First-principles data

triclinic cesium potassium bismuth oxide CsKBi2O5 (#1) / GGA-PBEsol (remark: doubtful) / ρ_calc: 5.480 g/cm^3 / average nearest-neighbor distance: 2.240 Å / lattice parameter a: 5.870 Å / unit cell dimension b: 6.563 Å / c lattice constant: 6.579 Å / average distance between Cs and its 6 nearest neighbours: 3.186 Å
orthorhombic lutetium platinum silicide LuPtSi (#62) / GGA-PBEsol / ρ_calc: 12.66 g/cm^3 / average nearest-neighbor distance: 2.609 Å / lattice parameter a: 6.770 Å / unit cell dimension b: 4.212 Å / c lattice constant: 7.328 Å / ⟨dNN⟩ (Lu site, 15-fold coordination): 3.113 Å